Q: What does BEEF-vdW give for AlSBr (Pmn2₁) (in the unit cell of GaSBr) (remark: without LO-TO splitting)?
A: The top optical phonon is 462 cm⁻¹.

Task: estimate the HSE06 result for ScIrGa₂ (Cmcm) (+3% uniaxial deformation along [010], cell otherwise fixed).
Answer: density of states within about 0.2 eV of the Fermi level 0.482 states/eV per atom, energy relative to the unstrained cell 9.757 meV/atom and uniaxial stress, positive in tension 5.904 GPa

Q: What does PBEsol give for InPdAu6 (I4/mmm) (remark: without LO-TO splitting)?
A: The top optical phonon is 158 cm⁻¹.

Q: What does PET-OMat-S (machine-learned potential) give for Sc₂MnAuC (P4/mmm) (at a pressure of 4 GPa) (remark: not the ground state)?
A: The lowest optical phonon at the zone centre (negative if imaginary) is 92.72 cm⁻¹.

Task: estimate the r2SCAN result for ZnHfO₃ (R3c) (+1.5% [11̄00] uniaxial strain).
Answer: mean transverse strain -0.489 %

Q: What does PBEsol give for Pd₂Ag₃ (C2/m)?
A: The lowest optical phonon at the zone centre (negative if imaginary) is 121.6 cm⁻¹.

Task: estimate the PBEsol+DMFT result for Sc₂Rh₆B (Fm3̄m).
Answer: largest lasting moment of a d shell in the paramagnet 0.083 μB, largest instantaneous moment of a d shell 1.237 μB and mass enhancement of the quasiparticles 1.135

Task: estimate the PBEsol result for ScV₅ (Cmmm).
Answer: lowest optical phonon at the zone centre (negative if imaginary) 126.6 cm⁻¹

Q: What does optPBE-vdW give for NaLaYAg (P4mm) (remark: without LO-TO splitting)?
A: The top optical phonon is 167 cm⁻¹.

Q: What does PBEsol give for Cs₄HgP₂ (R3̄m)?
A: The elastic constant C13 is 7.05 GPa, the elastic constant C33 is 32.47 GPa, the elastic constant C44 is 4.70 GPa, the Poisson's ratio (Hill average) is 0.303, the longitudinal speed of sound in a polycrystal is 2.295 km/s and the transverse speed of sound in a polycrystal is 1.221 km/s.

Task: estimate the PBEsol result for Ba₂Ta₂O₇ (Imma) (shear strain of +1.2% between the [001] and [010] directions).
Answer: energy relative to the unstrained cell 0.643 meV/atom and shear stress 1.174 GPa

Task: estimate the PBEsol result for ordered Ga₀.₆₂₅Al₀.₃₇₅P (P3m1).
Answer: long-wavelength refractive index (mean over directions) 3.107

Task: estimate the PBEsol result for zinc-blende AlP (F4̄3m) ((111)-plane biaxial strain: -1.5%).
Answer: energy relative to the unstrained cell 5.479 meV/atom and mean in-plane stress, positive in tension -2.910 GPa

Task: estimate the r2SCAN+rVV10 result for Ti3Te2 (I4/mmm) (on the lattice of Hf3Te2).
Answer: density of states within about 0.2 eV of the Fermi level 0.894 states/eV per atom

Task: estimate the r2SCAN result for Ga2AlP2As (I-4m2) (-2.25% biaxial strain in the (001) plane, other dimensions held).
Answer: computed smallest direct gap 1.947 eV

Task: estimate the WC result for KNa3Se2 (P-4m2).
Answer: computed band gap 1.97 eV